| compound | space group | theory | atomic volume [Å³/atom] |
|---|---|---|---|
| Rb₃Li₂RhF₉ | P-3m1 | r2SCAN meta-GGA | 15 |